Calculated properties

compound  case  method  remark  quartet–doublet electronic energy gap (EQ − ED) [eV]
gaseous Mn(CO)4  name: tetracarbonylmanganese  r2SCAN-D4//ωB97X-D3(BJ)  a ground state's spin is unsure  0.32